Simulation summary

Q: What does LAK on r2SCAN geometries give for a Zn atom (bonded to 4 O at 1.93 to 2.00 Å) in amorphous mixed oxide of indium, gallium and zinc in the atomic proportions 2:2:1 (defect-free, quenched sample 3) (remark: such values missed their lab check; a learned potential made the glass)?
A: The ⁶⁷Zn C_Q is 15.3 MHz.

Q: What does r²SCAN give for a Zn atom (bonded to 4 O; to 3 O without the defect; 2.74 Å from the defect) at interstitial H (charge +1; as a hydroxyl; nearest metals In at 2.6 Å, In at 2.7 Å, In at 2.7 Å, Zn at 2.7 Å and Zn at 3.6 Å) in low-density amorphous structure of InGaZnO4 at 5.24 grams per cubic centimetre (remark: such values missed their lab check; a learned potential made the glass)?
A: The ⁶⁷Zn C_Q is 42.1 MHz and the EFG asymmetry parameter η is 0.61.

Q: What does r²SCAN give for a Zn atom (bonded to 4 O; 3.73 Å from the defect) at an O vacancy holding one H (charge -1; as H on metal; the missing O was bonded to 4 Zn; nearest metals Zn at 1.7 Å, Zn at 2.1 Å, Zn at 2.2 Å, Zn at 2.7 Å and Ga at 3.1 Å) in a-Ga-Zn-O (cation ratio Ga:Zn = 1:5) (remark: such values missed their lab check; a learned potential made the glass; it may ionize in a larger cell; metals trap two of the electrons, and in HSE06 such forms are almost never as stable as charge +1)?
A: The ⁶⁷Zn C_Q is 32.4 MHz and the EFG asymmetry parameter η is 0.13.

Q: What does HSE06 on r2SCAN geometries give for a Zn atom (bonded to 4 O; 2.66 Å from the defect) at interstitial H (charge +1; as a hydroxyl; nearest metals Zn at 2.3 Å, Zn at 2.3 Å, Zn at 2.5 Å, Zn at 2.5 Å and In at 2.6 Å) in a-In-Zn-O (cation ratio In:Zn = 1:3) (remark: such values missed their lab check; a learned potential made the glass)?
A: The ⁶⁷Zn C_Q is -6.1 MHz.

Task: estimate the HSE06 on r2SCAN geometries result for a Zn atom (bonded to 4 O; 3.25 Å from the defect) at interstitial H (charge -1; as H on metal; nearest metals Zn at 1.7 Å, Zn at 1.7 Å, Zn at 2.8 Å, Ga at 2.8 Å and Zn at 3.1 Å) in a-Ga-Zn-O (cation ratio Ga:Zn = 1:2) (remark: such values missed their lab check; a learned potential made the glass; usually not the lowest form at this charge).
Answer: ⁶⁷Zn C_Q 26.4 MHz

Task: estimate the LAK on r2SCAN geometries result for a Zn atom (bonded to 5 O; 3.93 Å from the defect) at an O vacancy (charge +2; the missing O was bonded to 1 In and 3 Zn; nearest metals Zn at 1.9 Å, In at 2.1 Å, Zn at 2.2 Å, Zn at 3.1 Å and Zn at 3.2 Å) in a-In-Zn-O (cation ratio In:Zn = 1:1) (remark: such values missed their lab check; a learned potential made the glass).
Answer: ⁶⁷Zn C_Q 21.6 MHz

Q: What does LAK on r2SCAN geometries give for a Zn atom (bonded to 5 O; 3.71 Å from the defect) at an O vacancy (charge 0; the missing O was bonded to 2 Ga and 1 Zn; nearest metals Ga at 1.4 Å, Ga at 1.6 Å, Zn at 1.7 Å, Ga at 3.1 Å and Ga at 3.5 Å) in amorphous mixed oxide of indium, gallium and zinc in the atomic proportions 1:1:4 (remark: such values missed their lab check; a learned potential made the glass)?
A: The ⁶⁷Zn C_Q is 14.5 MHz.

Task: estimate the LAK on r2SCAN geometries result for a Zn atom (bonded to 4 O; 3.93 Å from the defect) at interstitial H (charge -1; as H on metal; nearest metals Zn at 1.7 Å, Zn at 1.7 Å, Ga at 2.8 Å, Ga at 3.0 Å and Ga at 3.4 Å) in amorphous In-Ga-Zn oxide (In:Ga:Zn = 1:3:2) (remark: such values missed their lab check; a learned potential made the glass; usually not the lowest form at this charge).
Answer: ⁶⁷Zn C_Q 16.8 MHz

Task: estimate the r²SCAN result for a Zn atom (bonded to 4 O; 3.73 Å from the defect) at an O vacancy (charge +2; the missing O was bonded to 1 In and 2 Ga; nearest metals In at 1.8 Å, Ga at 1.9 Å, Ga at 2.2 Å, Ga at 3.5 Å and Zn at 3.7 Å) in amorphous mixed oxide of indium, gallium and zinc in the atomic proportions 1:2:1 (remark: such values missed their lab check; a learned potential made the glass; includes a lasting rearrangement of the glass).
Answer: ⁶⁷Zn C_Q 34.8 MHz and EFG asymmetry parameter η 0.18

Q: What does r²SCAN give for a Zn atom (bonded to 4 O; 2.85 Å from the defect) at interstitial H (charge +1; as a hydroxyl; nearest metals Zn at 2.5 Å, Zn at 2.6 Å, In at 2.8 Å, Zn at 2.8 Å and Zn at 2.9 Å) in amorphous mixed oxide of indium, gallium and zinc in the atomic proportions 1:1:2 (remark: such values missed their lab check; a learned potential made the glass)?
A: The ⁶⁷Zn C_Q is 27.6 MHz and the EFG asymmetry parameter η is 0.77.

Task: estimate the LAK on r2SCAN geometries result for a Zn atom (bonded to 5 O; to 4 O without the defect; 3.84 Å from the defect) at interstitial H (charge -1; as a hydroxyl; nearest metals Zn at 2.4 Å, Zn at 2.5 Å, Zn at 2.6 Å, Ga at 2.6 Å and Zn at 3.0 Å) in amorphous mixed oxide of indium, gallium and zinc in the atomic proportions 1:3:6 (remark: such values missed their lab check; a learned potential made the glass; metals trap two of the electrons, and in HSE06 such forms are almost never as stable as charge +1; includes a lasting rearrangement of the glass).
Answer: ⁶⁷Zn C_Q 31.9 MHz

Task: estimate the r²SCAN result for a Zn atom (bonded to 4 O and 1 H; to 5 O without the defect; 2.19 Å from the defect) at an O vacancy holding one H (charge +1; as H on metal; the missing O was bonded to 2 In, 1 Ga and 1 Zn; nearest metals Ga at 2.0 Å, Zn at 2.2 Å, In at 2.4 Å, In at 2.6 Å and In at 2.8 Å) in amorphous In-Ga-Zn oxide (In:Ga:Zn = 4:1:1) (remark: such values missed their lab check; a learned potential made the glass; the sign means little, as η is near 1).
Answer: ⁶⁷Zn C_Q 20.6 MHz and EFG asymmetry parameter η 0.99